Computed values

We ran r2SCAN on SnPtS2Te2 (Imm2) and found that its density of states within about 0.4 eV of the Fermi level is 0.177 states/eV per atom.